DFT results

crystal  space group  system  method  Bader charge on Bi at the saddle point [e]  Bi magnetic moment at the saddle point [μ_B]  saddle-point relaxation volume [Å³]  shortest Bi–Ir separation in the transition-state geometry [Å]  shortest Bi–Si separation in the transition-state geometry [Å]
IrSi  Pnma  Bi migration by the vacancy mechanism, on Si's site, paired with a vacancy of Si, axes b < a < c  r2SCAN meta-GGA  0.73  0  10.1  2.60  2.83